First-principles data

crystal	symmetry	theory	remark	calculated offset of the absorption onset above the band gap [eV]	lowest photon energy with direct absorption coefficient α$_{dir}$ ≥ 10 μm⁻¹ [eV]	direct optical absorption coefficient α at λ = 589 nm [per μm]	ideal solar cell efficiency for a 0.5 μm thick absorber with direct absorption only [%]
CsEr$_2$Ag$_3$Te$_5$	No. 63	r2SCAN+rVV10 shifted to the HSE06 gap	4f levels left out	0.45	2.57	0.82	16.5
CuInHfTe$_2$Se	No. 63	r2SCAN+rVV10 shifted to the HSE06 gap	-	0.26	0.96	29	12.3
CaBi$_2$Te$_4$	No. 166	r2SCAN+rVV10 shifted to the HSE06 gap	-	0.22	1.84	27	27.3
BaMg2Bi2	P-3m1	r2SCAN+rVV10 shifted to the HSE06 gap	-	0.12	1.93	23	29.0
Sn$_2$OBrF	No. 67	r2SCAN shifted to the HSE06 gap	-	0.33	3.68	0.00	6.5
Tl2HgI2F2	C2/m	r2SCAN+rVV10 shifted to the HSE06 gap	-	0.44	3.36	0.00	4.5
Cd$_2$OS	No. 122	r2SCAN shifted to the HSE06 gap	-	0.06	2.50	7.9	31.3
TlSr$_2$ScO$_5$	No. 46	r2SCAN shifted to the HSE06 gap	-	0.71	3.43	0.00	7.1
PdSnS4	C2/m	r2SCAN+rVV10 shifted to the HSE06 gap	-	0.55	1.73	33	17.4
Sr$_4$Pd$_4$O$_{11}$	No. 6	r2SCAN shifted to the HSE06 gap	-	0.30	1.31	48	22.6
LiRaAs	No. 194	r2SCAN+rVV10 shifted to the HSE06 gap	-	0.03	2.10	10	31.3
Li$_2$NiGaO$_4$	No. 10	r2SCAN+U shifted to the HSE06 gap	-	0.42	2.33	0.00	13.8